Compound	Symmetry	System	Method	Remark	Computed largest spacing between adjacent energy levels near the Fermi level [eV]	Computed E$_{LUMO}$ − E$_{HOMO}$ [eV]
delafossite CuAlO$_2$	R$\bar{3}$m, rhombohedral	Pb substituting for Cu ($\mathrm{Pb_{Cu}}$), 11.1% Pb	r2SCAN+rVV10	doubtful: the moment doesn't fit the electron count, so bands are partly filled on this k-mesh	1.039	0.000